First-principles data

According to G0W0@r2SCAN, alpha-PbO2-type magnesium dihydride has a theoretical G0W0 direct quasiparticle gap of 6.33 eV. According to r2SCAN+rVV10, α-MoSi2 (space group I4/mmm) has a bulk modulus B_0 of 223 GPa. When it is measured, the bulk modulus is 188.7 GPa (tetragonal, 298 K, about 95% dense, 5.966 g/cc). According to r2SCAN, YHf2B6 (space group P6/mmm) has a density of 8.92 g cm⁻³, a ΔE vs. competing phases of 33 meV per atom, an atomisation energy per atom of 6.91 eV/atom and a density of states at the Fermi level of 0.16 per eV per atom. According to r2SCAN, with independent particles, Zr3Ni4As4 (space group Immm) has a film k at 248 nm of 2.16 and a thin-film refractive index (n) at λ = 248 nm of 2.55. At the r2SCAN+rVV10 level, LiSi2N3 (space group Cmc21, #36) shows an average volume per atom of 10 Å³ per atom. At the strained cells' stresses (r2SCAN) level, ordered Mg0.25Zn0.75O (space group Cm, #8) shows a P-wave modulus M as provided to AMSET of 202 GPa. At the r2SCAN+U level, Li2CoGeO4 (space group Pc) shows an elastic shear modulus of 42 GPa and a Young modulus of 109 GPa. According to Boltzmann equation in r2SCAN, BaY2Te4 (space group Pnma, #62) has an off-diagonal share of the lattice thermal conductivity at room temperature from r2SCAN Boltzmann transport of 10.95 %, an anisotropy factor κ_lat(max)/κ_lat(min) at room temperature from the BTE with the r2SCAN meta-GGA of 2.39, a minimum over directions of the r2SCAN lattice thermal conductivity (LTC) at room temperature of 1.06 W/(m·K), an average relative linewidth ⟨Γ/ω⟩ at room temperature from the r2SCAN phonon Boltzmann equation of 1.40 % and an isotropic average of the lattice thermal conductivity tensor at room temperature (Boltzmann transport, r2SCAN meta-GGA) of 1.62 W/(m·K). At the r2SCAN level, the (211) facet of V-phase Ti4Ni4Si7 (spin polarisation off) shows a specific surface energy of 2.0 J/m^2. According to r2SCAN, LuMoO4 (space group P2/c, #13) has a theoretical bandgap energy of 0.3 eV. According to r2SCAN, the (10-11) facet of LaHTe (space group P-6m2, #187) (remark: may be polar) has a specific surface energy of 0.8 J/m^2. According to the bands' velocities (r2SCAN, with PBEsol's spin-orbit correction), Nb2WSi2 (space group P4/mbm) (spin-orbit: if heavy) has a r2SCAN plasma energy including any spin-orbit correction of 3.93 eV. According to HSE06, MnSnF6 (space group R-3, #148) has a theoretical E_g^dir of 3.96 eV and a theoretical fundamental gap including spin–orbit effects of 3.96 eV. At the r2SCAN+rVV10 level, La2Rh2Zn (space group C2/c, #15) shows an elastic shear modulus of 24 GPa and a Young modulus of 67 GPa. At the r2SCAN, with independent particles level, RuSn2 (space group I4/mcm) shows a film k at 193 nm of 2.76, a thin-film refractive index (n) at λ = 193 nm of 1.33 and a layer thickness d (OD = 3, λ = 193 nm) of 39 nm. According to r2SCAN+U with the gap of HSE06, with independent particles, HfVO4 (space group P2/c, #13) has a film k at 193 nm of 0.75 and a thin-film refractive index (n) at λ = 193 nm of 2.59.